Task: estimate the PBEsol result for Si at the Σ19 (331)[1-10] symmetric tilt CSL boundary in fcc Cu (with 0.9 solute atoms per square nanometre) (remark: the same calculation in r2SCAN missed its lab check).
Answer: E_seg at the most stable site (reference: most stable site in bulk Cu, negative = bound) -0.21 eV